Formula, System, Method, Remark, Interaction energy (1.1 Å apart) [eV], Interaction energy (1.2 Å apart) [eV], Interaction energy (1.3 Å apart) [eV], Interaction energy (1.4 Å apart) [eV], Interaction energy (1.5 Å apart) [eV], Interaction energy (1.6 Å apart) [eV]
an isolated pair of neutral Na and Cd atoms, "lowest electronic state found, relative to the separate atoms", scalar-relativistic LDA, not checked against measurements, 60.07, 38.76, 25.46, 17.09, 11.66, 8.089